Simulation summary

V3Cr3Pd2 (space group R32)
functional: r2SCAN
remark: doubtful
bulk modulus: 133 GPa